Within TASK, C6H16O14 (No. 2) (under 4 GPa) is found to have a computed band gap of 7.24 eV.
LaNiCu2 (R3m) was studied in TASK, where its computed band gap equals 0.00 eV.
Within HSEsol+SOC, 4BS (Pb5SO8) ((001)-plane biaxial strain: -2%) is found to have a computed band gap of 3.10 eV.
BeCdHgSe3 (beryllium cadmium mercury selenide) (No. 8) was studied in r2SCAN meta-GGA, where its computed band gap equals 0.96 eV.
K2TaCl6 (Fm-3m) (+1% biaxial strain in the (110) plane, other dimensions held) was studied in r2SCAN meta-GGA, where its computed band gap equals 0.00 eV.
Within HISS, Lu2Br5 (lutetium bromide) (No. 11) (+3% uniaxial deformation along [010]) is found to have a computed band gap of 0.00 eV.
Tl2NiSnTe4 (thallium nickel tin telluride) (No. 121) was studied in HSE06 hybrid DFT, where its computed band gap equals 0.95 eV.
Within HISS, intermetallic TaIrCo4 (No. 216) ((001)-plane biaxial strain: -1.5%) is found to have a computed band gap of 0.00 eV.